1. PtI4 [Pbca]: rev-vdW-DF2 minimum I-I distance 3.294 Å, closest I-Pt contact 2.677 Å